First-principles data

| crystal | space group | case | theory | result |
|---|---|---|---|---|
| HfLi3S8Y3 | R-3m | - | r2SCAN | volume 21.3 Å³ per atom |
| Ag2BaGeSn | P4/nmm | - | r2SCAN | nearest neighbours (Ag–Ge) 2.64 Å; nearest neighbours (Ag–Sn) 2.89 Å; nearest neighbours (Ba–Ag) 3.54 Å |
| Ru4Sc5Zr | P4/mmm | Ru-99 Moessbauer spectrometry | r2SCAN | mean isomer shift against Ru metal -0.10 mm/s |
| AsF6Tl | R-3 | - | r2SCAN | hole mass (in the ab plane) 4.7 m_e; hole mass (along c) 3.0 m_e |
| Fr3NaMn2Cl8 | P-3m1 | - | r²SCAN+U+rVV10 shifted to the HSE06 gap | onset of direct absorption at 1 per μm 5.40 eV; theoretical onset above band gap 0.11 eV; onset of direct absorption at 10 per μm 6.72 eV; direct absorption at 589 nm 0.00 per μm; efficiency of an ideal solar cell 0.5 μm thick by direct absorption 0.0 % |
| UCmO4 | R-3m | - | r²SCAN+U shifted to the HSE06 gap | refractive index at 589 nm (across c) 2.33; refractive index at 589 nm (along c) 2.42 |
| BrCl6K | C2/m | - | r²SCAN+rVV10 | volume 29.9 Å³ per atom |
| Er2Ga10Os3 | P4/mbm | - | r2SCAN | electrons per atom (filled shells, Ga 4p) 2.1; band centre from the Fermi level (filled shells, Ga 4p) -3.90 eV |
| Al3La2Si | Pmm2 | - | r2SCAN | plasma frequency 3.15 eV; rms Fermi velocity 4.82 ×10⁵ m/s; resistivity times mean free path 25.1 ×10⁻¹⁶ Ω m²; lowest plasma frequency 2.77 eV; highest plasma frequency 3.55 eV; resistivity times mean free path along best axis 19.4 ×10⁻¹⁶ Ω m² |
| La6MgZn2 | Immm | - | r2SCAN | mean Bader charge (La) 0.56 e; mean Bader charge (Mg) -0.83 e; mean Bader charge (Zn) -1.27 e |
| MnO12P3SrTi | Cc | - | r²SCAN+U | density 3.36 g/cm³ |
| GdNaTe4 | P4/nbm | - | HSE06 | theoretical least direct gap 0.78 eV |
| ordered In0.5Ga0.5AlS3 | C2/c | - | r2SCAN | elastic constant (C44) 15.7 GPa; elastic constant (C55) 27.7 GPa; elastic constant (C66) 21.3 GPa; elastic constant (C15) 11.7 GPa; elastic constant (C25) 4.5 GPa; elastic constant (C35) -6.0 GPa |
| BaNiScS3 | P-1 | - | r2SCAN | hole mass (at 5° from [11−1]) 0.89 m_e; hole mass (at 16° from the normal to the bc plane) 2.4 m_e; hole mass (at 2° from [011]) 24 m_e |
| Ni3Sc8 | C2/m | - | r2SCAN | Curie temperature 25 K; mean field temperature 34 K; Curie Weiss temperature 34 K; magnon bandwidth 49 meV; spin wave stiffness 215 meV Å²; exchange stiffness 0.22 pJ/m |
| RbFeF4 | Pbcm | - | HSE06 | theoretical least direct gap 4.88 eV |